scalar-relativistic r2SCAN gives an isolated N⁰–Rb⁰ atom pair (spin treatment: unrestricted, state: lowest found) a ⟨S²⟩(R = 0.15 Å) of 2.00, a ⟨S²⟩(R = 0.2 Å) of 2.00, a ⟨S²⟩(R = 0.25 Å) of 2.01, a ⟨S²⟩(R = 0.3 Å) of 0.40, a ⟨S²⟩(R = 0.35 Å) of 0.71 and a ⟨S²⟩(R = 0.4 Å) of 2.00.
scalar-relativistic r2SCAN gives an isolated Cl⁰–Rb⁰ atom pair (spin treatment: unrestricted, state: lowest found) a ⟨S²⟩(R = 0.2 Å) of 0.00, a ⟨S²⟩(R = 0.25 Å) of 0.00, a ⟨S²⟩(R = 0.3 Å) of 0.00, a ⟨S²⟩(R = 0.35 Å) of 0.00, a ⟨S²⟩(R = 0.4 Å) of 0.00 and a ⟨S²⟩(R = 0.45 Å) of 0.00.